## Tl3SnCl7 (Cm, no. 8)
r²SCAN+rVV10 results
calculated bandgap energy: 2.28 eV

## ordered SnTe0.5S1.5 (C2/m, no. 12), V(Te) defect, at the allowed chemical potentials that minimize its formation energy
r²SCAN+rVV10 with HSE06 band edges results
remark: further charges may be stable
energy of formation for net charge +2 with the electron chemical potential at the VBM: -0.34 eV

## thortveitite (Sc2Si2O7) (C2/m, no. 12), Sc(i) defect
r²SCAN with HSE06 band edges results
remark: further charges may be stable
zero-phonon line energy E_ZPL for capture of a hole by the defect with charge +2: 3.51 eV
d_FC (hole capture, initial charge state +2): 1.21 eV
mean phonon energy ħω for hole capture at q = +2: 66 meV
HR factor S, lower limit (h⁺ capture, charge state +2): 18.3
classical NMP hole-capture barrier (initial charge state +2): 1.09 eV
emission peak energy for radiative hole capture in charge state +2: 2.30 eV

## orthorhombic inverse perovskite Sr3SiO, V(Sr) defect, Wyckoff 4c, x = 0.01, y = 0.25, z = 0.06
r²SCAN+rVV10 with HSE06 band edges results
remark: From another starting structure this defect rearranged the whole cell, so a lower form exists, its energies are upper limits, and its levels may be wrong
acceptor level (-1/0) above E_v: 0.01 eV
acceptor level (-1/0) below E_c: 0.70 eV
double acceptor level (-2/-1) above E_v: 0.02 eV
double acceptor level (-2/-1) below E_c: 0.68 eV

## monoclinic HfO2 (P21/c), S on O's site next to W on Hf's site
PBE0 results
remark: some electrons of S_O–W_Hf(-4) may be the host's own; some electrons of W_Hf(-3) may be the host's own; a level of S_O–W_Hf may be missing
E_bind (positive if bound) for (S(O)-W(Hf))′′′′ formed from S(O)′ + W(Hf)′′′: 1.48 eV

## BaZn2Si2O7 (Cmcm, no. 63), small electron polaron
r²SCAN results
remark: no self-trapped carrier was found
energy gain upon self-trapping: 0.00 eV

## Mn3FeCo4 (P4/mmm, no. 123), (101) facet, terminated by a half layer of Fe, with Co beneath
r²SCAN results
surface energy γ: 2.48 J/m^2

## Cu2ZnSnSe3S (P1, no. 1), Eu(Cu) defect, under growth conditions most conducive to the defect, on the 1a site at (0.3, 0.76, 0.53)
r²SCAN with HSE06 band edges results
remark: further charges may be stable
ΔH_f (E_F = E_VBM + E_g/2): 1.89 eV

## MgSe2O5 (Pbcn, no. 60), Mg(i) defect
r²SCAN with HSE06 band edges results
remark: further charges may be stable
double donor level (+1/+2) above E_v: 1.98 eV
double donor level (+1/+2) below E_c: 2.42 eV
donor level (0/+1) above E_v: 2.04 eV
donor level (0/+1) below E_c: 2.36 eV

## Li2EuGeS4 (I-42m, no. 121), (100) facet, terminated by 2 S, with Li2EuGe beneath, from the bulk band edges
HSE results
electron affinity χ: 4.12 eV

## BaLa2Te4 (Cmcm), (130) surface, ending in BaTe over 2 Te, from the bulk band edges
r²SCAN+rVV10 results
VBM depth below vacuum: 4.86 eV

## 4H-SiC, F(C)–B(Si)
HSE results
metastable double donor level (+1/+2) above E_v: 1.77 eV
metastable double donor level (+1/+2) below E_c: 1.37 eV
metastable donor level (0/+1) above E_v: 1.76 eV
metastable donor level (0/+1) below E_c: 1.38 eV

## monoclinic BaSi2O5, O(i) defect
r²SCAN with HSE06 band edges results
double acceptor level (-2/-1) above E_v: 3.27 eV
double acceptor level (-2/-1) below E_c: 3.30 eV

## ordered Cd0.875Zn0.125Te (F-43m, no. 216), Te(i) defect
r²SCAN+rVV10 with HSE06 band edges results
donor level (0/+1) above E_v: 0.31 eV
donor level (0/+1) below E_c: 1.29 eV

## Tutton salt Cs2Fe(SO4)2·6H2O, (10-2) facet, terminated by H (out of OH), with O, 2 H, H, O (out of OH) and OH beneath
r²SCAN+U results
magnetic moment within the atomic spheres of the uppermost Fe atoms: 3.43 μ_B

## GaN, N(i)–H(i)
r²SCAN results
double donor level (+1/+2) above E_v: -0.38 eV
donor level (0/+1) above E_v: 1.21 eV